Calculated properties

[DFT-r2SCAN] strontium gold copper silicide (SrAuCuSi2) [#119], (100)-oriented surface, 8.5 Å film: γ_surf = 1.0 J m⁻²
[HSE06+D3] Sc2CF2 [R-3m], sheet, 3 layers: electron affinity χ = 3.5 eV
[DFT-r2SCAN] Al4InGaP4As2 [#8]: E_form = -0.6 eV per atom
[rev-vdW-DF2] aluminum chloride [#148], freestanding sheet, 4 layers: valence band maximum below the vacuum level = 8.1 eV
[DFT-PBEsol] Na2CrF4 [P21/c], (010) surface, 4.7 Å film: theoretical E_gap = 1.2 eV
[MACE-MPA-0 (machine-learned potential)] Au4Ag5 intermetallic [#139]: cell volume per atom = 18 Å³ per atom
[DFT-PBEsol] Sb3AsS6, Se incorporated on the S sublattice (site 4 of 6) in a sheet, 1 in 18 (remark: doubtful): electron affinity χ = 4.5 eV
[DFT-HSE06] RuNi2Cu2Al5 intermetallic [#38]: E_form = -0.6 eV per atom
[DFT-HSE06] strontium palladium antimonide (SrPdSb) [#109], Na incorporated on the Sr sublattice, 1 in 10: substitution energy = 2.0 eV
[DFT-HSE06] Y2FeNiGe4 [Amm2], (010) surface, 4.1 Å film: DOS within ~0.2 eV of E_F = 0.363 states/eV per atom
[r2SCAN+SOC] Au2Ag7 intermetallic [#189], (10-10)-oriented surface, 20.6 Å film: vacuum work function = 4.5 eV
[DFT-PBEsol] Ge4Si [I41/amd], neutral Si vacancy, 50-atom cell, Si-rich (remark: doubtful): ΔE_f = 2.5 eV
[DFT-HSE06] BaMg6Sn2 intermetallic [#123], Li incorporated on the Mg sublattice (14-fold site), 1 in 24: DOS within ~0.4 eV of E_F = 0.272 states/eV per atom
[PET-OMAD-S (machine-learned potential)] ordered Ge0.25Si0.75 [#59]: E_form = 0.0 eV per atom
[DFT-r2SCAN] TiIr2Ga [I4/mmm], (100) surface, 4.1 Å film: theoretical E_gap = 0.0 eV
[DFT-r2SCAN] MgHgZn4Te6 [Cm], neutral Hg interstitial, 36-atom cell: maximum change in position of a host atom = 0.144 Å
[DFT-HSE06] BaPdS2, (110) film, about 11 Å thick, with Pb for the outermost Ba: theoretical minimum direct energy gap = 1.785 eV
[r2SCAN-L] MgPtPdAg [Pmmm], neutral Pt vacancy, 32-atom cell, from the pure elements (remark: doubtful: it includes the strain energy of another functional's geometry): ΔE_f = 1.3 eV
[DFT-r2SCAN] Mg2ZnO3 [Cmc21], (100) surface, 4.9 Å film: valence band maximum below the vacuum level = 5.3 eV
[DFT-HSE06] Ni6GaAl5 intermetallic [#65], (010)-oriented surface, 6.1 Å film: vacuum work function = 4.8 eV
[SevenNet-l3i5 (machine-learned potential)] Ta4W3Ru intermetallic [#47], neutral N interstitial defect, 32-atom cell, from the pure elements: ΔE_f = -0.7 eV
[HSEsol] CoPtNi3 intermetallic [#160], (11-20)-oriented surface, 6.4 Å film (remark: doubtful: it includes the strain energy of another functional's geometry): γ_surf = 2.0 J m⁻²
[EAM (force field)] Pt5PdCo5Ni intermetallic [#8]: cell volume per atom = 13 Å³ per atom
[DFT-HSE06] Sr2ScO3F [#129], (100)-oriented surface, 6.0 Å film: γ_surf = 0.9 J m⁻²